crystal & space group & system & theory & remark & lowest principal value of the elastic dipole (positive if it expands the crystal) (charge +1, Fermi level at the valence band top) [eV] & middle principal value of the elastic dipole (positive if it expands the crystal) (charge +1, Fermi level at the valence band top) [eV] & highest principal value of the elastic dipole (positive if it expands the crystal) (charge +1, Fermi level at the valence band top) [eV] \\
\hline
alpha-aluminum oxide & R-3c, #167 & nearest-neighbor O_i–Ga_Al pair, minimum-energy configuration at every charge state & r2SCAN meta-GGA & the supercell may bias an open shell's anisotropy; not checked against measurements & 13.8 & 16.8 & 29.2 \\
4H-silicon carbide & P63mc, #186 & nearest-neighbor Mg_Si–Cl_C pair, minimum-energy configuration at every charge state & HSE06 hybrid DFT & not checked against measurements & 16.9 & 23.4 & 26.8 \\